Calculated properties

formula, space group, case, theory, remark, result
MnFeTe₂, "P3̄m1, #164", -, PET-OMat-S (machine-learned potential), -, bulk modulus 54 GPa
ZrTaSnSe₅S, -, two-dimensional structure, GGA-PBE, -, energy of formation -0.8 eV/atom
MgZn₂Si₃N₆, "P31m, #157", -, GGA-PBE, doubtful, mean electronic relative permittivity 5.449
Ga2AlN3, P3m1, "(11-20) surface, 9.5 Å film", GGA-PBEsol, -, mean distance to the nearest neighbour 1.877 Å; distance between the film's outermost nuclei 8.040 Å; shortest distance between two atoms 1.796 Å